Compound, Case, Theory, Remark, "ΔG_ads (harmonic approximation, 200 °C, 10 Pa) [eV]", "ΔG_ads (harmonic approximation, 300 °C, 10 Pa) [eV]", "ΔG_ads (harmonic approximation, 400 °C, 10 Pa) [eV]"
NH₃ adsorbed on the Ni(111) surface, -, rev-vdW-DF2, this method missed its lab check on binding energies, 0.14, 0.35, 0.56
CH₃ adsorbate on the Co/Si-terminated CoSi(100) facet, -, rev-vdW-DF2, this method missed its lab check on binding energies, -1.03, -0.78, -0.53
AlClI₂ adsorbate on the Al/Ir-terminated IrAl(110) facet, -, r2SCAN+rVV10//rev-vdW-DF2, the same calculation in rev-vdW-DF2 missed its lab check on binding energies, -2.19, -1.92, -1.65
"C₂H₄ adsorbed at the Ni-terminated (100) face of δ-Ni₂Si, with axes b < a < c", -, rev-vdW-DF2, this method missed its lab check on binding energies, -0.18, 0.05, 0.28
Sc(acac)3 adsorbed on Sc/Si-terminated ScSi(010) (axes c < a < b), acac: acetylacetonate, RPBE//rev-vdW-DF2, the same calculation in rev-vdW-DF2 missed its lab check on binding energies; the program warned about an electronic state, -0.50, -0.12, 0.25
AlH2(EtCp) adsorbed on Al/Ni-terminated NiAl(110), -, RPBE//rev-vdW-DF2, "the same calculation in rev-vdW-DF2 missed its lab check on binding energies; some starts fell apart, so it may be short-lived", 0.10, 0.37, 0.64
cyclo[CH₂CH₂CH₂CH₂CH₂] ring adsorbed on the Si-terminated TiSi₂(111) surface (C54 structure), -, rev-vdW-DF2, this method missed its lab check on binding energies, 0.74, 0.97, 1.19
AlHI₂ adsorbate on the Al/Sc-terminated Al₃Sc(111) facet, -, rev-vdW-DF2, "this method missed its lab check on binding energies; some starts fell apart, so it may be short-lived", -0.94, -0.68, -0.43
"SiH₃CH₂CHCH₂ on the silicon-terminated PtSi(011) surface, Miller index referred to axes b < a < c", -, optB88-vdW//rev-vdW-DF2, the same calculation in rev-vdW-DF2 missed its lab check on binding energies, -0.30, -0.02, 0.27
CH2NCCH adsorbed on Al/Co-terminated CoAl(110), -, r2SCAN+rVV10//rev-vdW-DF2, the same calculation in rev-vdW-DF2 missed its lab check on binding energies; the slab's lower magnetic state isn't used, -2.45, -2.15, -1.85
cyclo-CH₂CH₂CH₂CHCH adsorption structure on Cu(111), -, rev-vdW-DF2, this method missed its lab check on binding energies, 0.63, 0.88, 1.12
Hacac adsorbed on Ni/Si-terminated NiSi(111), Hacac: acetylacetone (enol), optB88-vdW//rev-vdW-DF2, the same calculation in rev-vdW-DF2 missed its lab check on binding energies, -0.18, 0.14, 0.45